Computed values

According to ωB97M-V//r2SCAN+rVV10 with a CCSD(T) cluster correction, the etch step (*Si)2(*SiH)SiH + H(g) → (*Si)2SiH2 + *SiH• (H• breaking the Si-Si dimer bond) on Si(100)-(2×1) passivated with one H per dimer atom (two per dimer) (1.18 nm² cell) (remark: not checked against measurements) has an energy of reaction, separated reactants to product of -1.24 eV.
At the r²SCAN level, a Si dangling bond (backed by three Si, a centre of the Pb family) with added S near the interface of Si$_4$O$_5$N$_2$/Si(001) interface (0.9 Å into the Si from interface 1) (remark: one site in one model; the site was built around H, so may be tight; a lower structure may be missing; a nearby site is lower; a lower state of another sort isn't counted; not checked against measurements) shows a binding energy E$_b$ referenced to an isolated S atom, positive for a bound state, with the defect charge unchanged at -1 of 3.29 eV and an E$_{bind}$ (isolated S atom reference, E$_F$ = E$_{CBM}$(Si), > 0 if bound) of 3.22 eV.